Calculated properties

monoclinic K6H4ClF (No. 12) | DSH | calculated direct gap Eg,dir: 6.860 eV
cubic Ag3SO4F (No. 215), (001) biaxial strain, ε = -3.6% | PBEsol+D3(BJ) | calculated direct gap Eg,dir: 1.551 eV
tetragonal PdS, -1.2% [100] uniaxial strain | DFT-r2SCAN (remark: doubtful: the gap is so narrow that the bands may be crossed or inverted) | calculated direct gap Eg,dir: 0.217 eV [lab value: unstrained PdS (P42/m): band gap = 1.6 eV]
rhombohedral La2Te2S (No. 166), (0001) biaxial strain, ε = -1.5% | PBE0-1/3 | calculated direct gap Eg,dir: 2.889 eV
orthorhombic Li3ClI2 (No. 44) | PBEsol+D3(BJ) | calculated direct gap Eg,dir: 4.386 eV
orthorhombic ZnCaO2 (No. 59), (001) biaxial strain, ε = -1.2% | HSE06@PBE | calculated direct gap Eg,dir: 4.773 eV
rhombohedral Ir4Sb4TeS3 (No. 146) | DFT-HSE06 | calculated direct gap Eg,dir: 2.022 eV | median optical transition energy: 4.737 eV
Ag2TiWO6 (R3), on the lattice of Ag2HfWO6 | DFT-PBEsol | calculated direct gap Eg,dir: 2.079 eV
Sr3Ca3As4Sb2 (P-62m) | r²SCANh | calculated direct gap Eg,dir: 1.423 eV
monoclinic NbAlLu2O7 (No. 8), (001) biaxial strain, ε = +0.8% | AM05 | calculated direct gap Eg,dir: 4.123 eV
hexagonal La2O3 (P-3m1), +5.4% shear strain between [11-20] and [1-100] | r²SCANh | calculated direct gap Eg,dir: 5.213 eV | E_strained − E_unstrained: 6.531 meV per atom | shear stress σs: 2.397 GPa [lab value: La2O3 (C-form, Ia-3): optical gap = 5.6 eV (film, onset of strong absorption, UV absorption edge)]
monoclinic HgCd4S4Te (No. 8), (001) biaxial strain, ε = -0.8% | DFT-HSE06 | calculated direct gap Eg,dir: 0.992 eV | E_strained − E_unstrained: 0.837 meV per atom | average in-plane stress (tensile positive): -0.515 GPa
Sc2InGaN4 (Ima2), at 5 GPa | DFT-HSE06 | calculated direct gap Eg,dir: 3.257 eV
triclinic TeSe (No. 1), uniaxially strained by +1% along [100], zero transverse strain | PBEsol+D3(BJ) (remark: doubtful: the step to a band edge, which was taken from another method's bands, may not hold here) | calculated direct gap Eg,dir: 0.853 eV [lab value: unstrained Se0.5Te0.5 (alloy, P3121): optical gap = 0.75 eV (approximate, nominal composition, optical absorption)]
monoclinic LiSeAsS (No. 8), (100) biaxial strain, ε = +1% | PBEsol+D3(BJ) | calculated direct gap Eg,dir: 0.713 eV
monoclinic Al4GaBP6 (No. 8), +1% [010] uniaxial strain | DFT-HSE06 | calculated direct gap Eg,dir: 1.871 eV | directional harmonic mean hole mass ⟨1/mh*⟩⁻¹: 0.385 m_e